PBEsol on HSE06 bands gives holes in 2H-WS2 (P63/mmc) a drift mobility μ$_d$ at T = 300 K of 690 cm²/(V s), a 300 K thermoelectric weighted mobility (μ$_W$) of 340 cm²/(V s), a diffusivity at 300 K of 18 cm²/s, a τ$_m$(300 K) of 250 fs, an acoustic-mode share of the electrical resistance to the nearest 5 per cent of 65 and a conductivity effective mass at 300 K of 0.64 m_0.